r2SCANh gives Ba3V2O8 (R-3m) an optical permittivity ε_opt of 3.55, a frequency of the lowest Γ-point optical mode of 43 cm^-1 and a max. Gamma-point phonon frequency (incl. LO/TO splitting) of 953 cm^-1.
r2SCANh gives Mg4TiN4 (P-1, #2) an optical permittivity ε_opt of 5.12, a frequency of the lowest Γ-point optical mode of 169 cm^-1 and a max. Gamma-point phonon frequency (incl. LO/TO splitting) of 840 cm^-1.
DFT-HSE06 predicts that SbO(PO4) (C2/c) has an optical permittivity ε_opt of 2.91, a frequency of the lowest Γ-point optical mode of 56 cm^-1 and a max. Gamma-point phonon frequency (incl. LO/TO splitting) of 1224 cm^-1.
DFT-HSE06 predicts that Cu2CdSiTe2S2 (C2) has an optical permittivity ε_opt of 7.45, a frequency of the lowest Γ-point optical mode of 54 cm^-1 and a max. Gamma-point phonon frequency (incl. LO/TO splitting) of 506 cm^-1.
HSE06, on the structure from r2SCAN+U gives Magnéli phase V4O7 an optical permittivity ε_opt of 11.34.
DFT-r2SCAN gives Cu2MgSiS4 (Pmn21, #31) an optical permittivity ε_opt of 6.02, a frequency of the lowest Γ-point optical mode of 62 cm^-1, a max. Gamma-point phonon frequency (incl. LO/TO splitting) of 547 cm^-1 and an average frequency ω_avg of the polar lattice vibrations of 310 cm^-1.
DFT-HSE06 predicts that Sc11Nb3O24 (P1) has an optical permittivity ε_opt of 4.43, a frequency of the lowest Γ-point optical mode of 66 cm^-1 and a max. Gamma-point phonon frequency (incl. LO/TO splitting) of 829 cm^-1.
r2SCANh gives ilmenite CdTiO3 (R-3, #148) an optical permittivity ε_opt of 4.86, a frequency of the lowest Γ-point optical mode of 116 cm^-1 and a max. Gamma-point phonon frequency (incl. LO/TO splitting) of 762 cm^-1.